DFT results

Calculations on B on Al's site next to O on N's site in wurtzite AlN [P63mc] (charge 0, spin 1/2, about Cs symmetry) with r²SCAN on HSE06 geometries yield a total spin population on the Al atoms of 0.25 electrons, a total spin population on the B atoms of 0.49 electrons, a total spin population on the N atoms of 0.26 electrons and a total spin population on the O atoms of 0.00 electrons.